Calculated properties

Task: estimate the PBE+D3(BJ) result for 4Hb-tantalum diselenide.
Answer: unit cell dimension a 3.432 angstrom, unit-cell edge length c 24.55 angstrom, crystallographic density Dx 8.985 g cm⁻³, average nearest-neighbor distance ⟨dNN⟩ 2.595 angstrom and mean spacing of neighbouring layers 6.139 angstrom
Measurements on TaSe2 (P63/mmc) find a = 3.46, c = 25.18 Å (4H(b)). Measurements on TaSe2 (2H, P63/mmc) find a density of 8.66 g/cm³.